OH-terminated amorphous SiO2 (4.1 OH nm⁻²), band of the rock of CH3 bonded to N (mixed with the antisymmetric deformation of CH3 bonded to N; Si-N stretch of N bonded to two C and Si; the highest in wavenumber of 4 such; one mode per cell) at the reacting site after the step O-H* + SiMe2(NMe2)2 → O-SiMe(NMe2)2* + CH4, cell area 1.5 nm² by rev-vdW-DF2 (remark: not checked against measurements; one small patch, and a learned potential made the glass; the product may have lower forms) -> infrared intensity (per cell, field normal to the surface) 5.5 km/mol